{"formula": "Ti2TaMoS8", "sg": "Pmm2", "xc": "GFN1-xTB (tight binding)", "remark": "doubtful: it relaxed to a cell whose proportions differ from the given one's by over 8%", "volume [A^3/atom]": 17.0}
{"formula": "TiBrI2", "sg": "Ama2", "case": "+3% uniaxial strain along [010], other dimensions held", "xc": "PBEsol+DMFT", "long-time d-shell moment in the paramagnet (maximum over sites) [μ_B]": 0.871, "max. instantaneous d moment [μ_B]": 1.542, "quasiparticle mass renormalisation": 2.326}
{"formula": "Ti3RuRh2", "sg": "P4/mmm", "xc": "DFT-LDA", "formation enthalpy [eV atom⁻¹]": -0.74}
{"formula": "RhPdAs", "sg": "P4/nmm", "case": "-0.8% uniaxial strain along [100]", "xc": "DFT (r2SCAN)", "volume [A^3/atom]": 15.5}
{"formula": "GaIn3PAs3", "sg": "P3m1", "case": "-0.75% biaxial strain in the (0001) plane", "xc": "DFT (PBEsol)", "volume [A^3/atom]": 25.8}
{"formula": "Eu2O3", "sg": "P-3m1", "case": "on the lattice of Lu2O3", "xc": "TM", "density of states N(E) averaged over approximately E_F ± 0.2 eV [states/eV per atom]": 1.247, "degree of spin polarisation around E_F [%]": 100, "maximum local spin moment [μ_B]": 5.933}
{"formula": "LiClF", "sg": "I4/mmm", "xc": "DFT-LDA", "remark": "doubtful: it includes the strain energy of another functional's geometry", "formation enthalpy [eV atom⁻¹]": -2.00}
{"formula": "Ga4Fe5Mn", "sg": "P4/mmm", "xc": "SevenNet-l3i5 (machine-learned potential)", "volume [A^3/atom]": 12.4}